GGA-PBEsol gives a (111)-oriented film of Cr$_2$Pt$_6$B (about 14 Å thick (on the ordered crystal's own axes)) a WF of 5.55 eV.

SOGGA predicts that substitutional Ir on the Al site (Ir$_{\mathrm{Al}}$) in A15 V$_3$Al (1 in 8) has a near-Fermi-level density of states (DOS, window half-width ≈ 0.4 eV) of 1.319 states/eV per atom and a largest atomic spin magnetic moment of 0.000 μB.

r²SCAN gives substitutional Si on the As site (SiAs) in Cu$_2$HfAs$_2$ (space group P$\bar{3}$m1) (1 in 18) a near-Fermi-level density of states (DOS, window half-width ≈ 0.4 eV) of 0.149 states/eV per atom.

GGA-PBEsol predicts that the (101) surface of Zr3RuFe2 (space group P4/mmm) (6.0 Å film) has a mean nearest-neighbour (NN) spacing of 2.555 angstrom, a height difference between the highest and lowest nuclei in the film of 4.644 angstrom and a shortest interatomic distance d$_{min}$ of 2.500 angstrom.